DFT results

## monoclinic Ge3Si3P4As2 (space group Cm), nanosheet, 1L
HSE06@PBE results
calculated lowest direct band-gap energy E_dir: 2.498 eV